First-principles data

Formula; System; Method; Remark; Result
yttrium- and scandium-doped Pca2_1 HfO2 with the two dopants on 6.25% and 6.25% of the cation sites respectively and 3.12% of the O sites vacant for charge compensation; stress-free, one quasi-random Hf28Y2Sc2O62 cell, uniform polarization reversal with the polar and spacer layers swapping roles; HSE06 on r2SCAN+rVV10 geometries; not checked against measurements; switching barrier 41.9 meV per formula unit
w-GaN:(Mg,O) with Mg substituting 8.33% of cations and O substituting 8.33% of anions; stress-free, one quasi-random Ga44Mg4N44O4 cell, uniform polarization reversal through the layered hexagonal structure; DFT-PBEsol; not checked against measurements; "switching barrier 393.9 meV per formula unit; energy of the reversed state relative to the start, with the dopants left in place 0.2 meV per formula unit"
polar orthorhombic Hf0.5Zr0.5O2 (space group 29) with a cation-site Si fraction of 6.25%; (111) film at -1% biaxial strain, one quasi-random Hf15Zr15Si2O64 cell, uniform polarization reversal with oxygen crossing the cation planes, through Pbcm; HSE06 on r2SCAN+rVV10 geometries; not checked against measurements; switching barrier 201.3 meV per formula unit
wurtzite GaN co-doped with Zn (12.5% of cation sites) and Hf (12.5% of cation sites); stress-free, one quasi-random Ga36Zn6Hf6N48 cell, lowest unconstrained path found for polarization reversal in 48 formula units; r2SCAN+rVV10; not checked against measurements; switching barrier 92.9 meV per formula unit
polar o-ZrO2 with 6.25% of the cations replaced by Y and 1.56% of the O sites left vacant as compensation; (111) film at -2% biaxial strain, one quasi-random Zr30Y2O63 cell, uniform polarization reversal with oxygen crossing the cation planes, through Pbcm; DFT-PBEsol; not checked against measurements; "switching barrier 123.9 meV per formula unit; energy of the reversed state relative to the start, with the dopants left in place 7.5 meV per formula unit; spontaneous polarization (half the charge switched along c) 65.9 μC/cm²"
wurtzite GaN; (0001) film at -3% biaxial strain, lowest unconstrained path found for polarization reversal in 48 formula units; HSE06 on r2SCAN+rVV10 geometries; not checked against measurements; switching barrier 137.2 meV per formula unit
polar orthorhombic HfO2 (space group 29) with a cation-site C fraction of 3.12%; stress-free, one quasi-random Hf31CO64 cell, uniform polarization reversal with oxygen crossing the cation planes, through Pbcm; HSE06 on r2SCAN+rVV10 geometries; not checked against measurements; switching barrier 256.2 meV per formula unit
polar o-Hf0.5Zr0.5O2 with 6.25% of the cations replaced by Y and 1.56% of the O sites left vacant as compensation; (001) film at +1% biaxial strain, one quasi-random Hf15Zr15Y2O63 cell, uniform polarization reversal through the tetragonal structure; r2SCAN+rVV10; "not checked against measurements; the tetragonal structure is no minimum here, so the path may pass by others"; "switching barrier 50.1 meV per formula unit; energy of the reversed state relative to the start, with the dopants left in place 15.6 meV per formula unit; spontaneous polarization (half the charge switched along c) 45.5 μC/cm²"
Be-substituted wurtzite GaN, 6.25% on cation sites, with 2.08% of N sites vacant to compensate; stress-free, one quasi-random Ga45Be3N47 cell, lowest unconstrained path found for polarization reversal in 48 formula units; r2SCAN+rVV10; not checked against measurements; switching barrier 112.4 meV per formula unit
polar o-Hf0.5Zr0.5O2 with 6.25% of the cations replaced by Pb and 3.12% of the O sites left vacant as compensation; stress-free, one quasi-random Hf15Zr15Pb2O62 cell, lowest unconstrained path found for polarization reversal in 32 formula units; DFT (LDA); not checked against measurements; switching barrier 27.5 meV per formula unit
polar orthorhombic (Pca21) ZrO2 with Ca on 3.12% of the cation sites and compensating vacancies on 1.56% of the O sites; (001) film at +2% biaxial strain, one quasi-random Zr31CaO63 cell, uniform polarization reversal with the polar and spacer layers swapping roles; DFT (LDA); not checked against measurements; "switching barrier 24.6 meV per formula unit; energy of the reversed state relative to the start, with the dopants left in place 13.7 meV per formula unit; spontaneous polarization (half the charge switched along c) 46.3 μC/cm²"
wurtzite GaN co-doped with Mg (4.17% of cation sites) and Hf (4.17% of cation sites); stress-free, one quasi-random Ga44Mg2Hf2N48 cell, uniform polarization reversal through the layered hexagonal structure; DFT-r2SCAN; not checked against measurements; "switching barrier 423.5 meV per formula unit; energy of the reversed state relative to the start, with the dopants left in place 0.9 meV per formula unit; spontaneous polarization (half the charge switched along c) 130.6 μC/cm²"
polar orthorhombic (Pca21) Hf0.5Zr0.5O2 with Y on 6.25% of the cation sites and F on 3.12% of the anion sites; stress-free, one quasi-random Hf15Zr15Y2O62F2 cell, uniform polarization reversal with the polar and spacer layers swapping roles; DFT-PBEsol; not checked against measurements; "switching barrier 69.8 meV per formula unit; energy of the reversed state relative to the start, with the dopants left in place 36.3 meV per formula unit; spontaneous polarization (half the charge switched along c) 51.4 μC/cm²"
polar orthorhombic (Pca21) Hf0.5Zr0.5O2 with Gd on 6.25% of the cation sites and compensating vacancies on 1.56% of the O sites; (001) film at -2% biaxial strain, one quasi-random Hf15Zr15Gd2O63 cell, lowest unconstrained path found for polarization reversal in 32 formula units; DFT-PBEsol; "not checked against measurements; the path passes a structure below both polar states"; switching barrier 27.2 meV per formula unit
polar orthorhombic (Pca21) HfO2 with Ce on 6.25% of the cation sites; (111) film at +2% biaxial strain, one quasi-random Hf30Ce2O64 cell, lowest unconstrained path found for polarization reversal in 32 formula units; r2SCAN+rVV10; "not checked against measurements; the saddle is unconfirmed"; switching barrier 28.3 meV per formula unit
polar orthorhombic (Pca21) ZrO2 with Gd on 6.25% of the cation sites and Ta on 6.25% of the cation sites; stress-free, one quasi-random Zr28Gd2Ta2O64 cell, lowest unconstrained path found for polarization reversal in 32 formula units; DFT-r2SCAN; "not checked against measurements; its saddle is one of uniform reversal"; switching barrier 27.8 meV per formula unit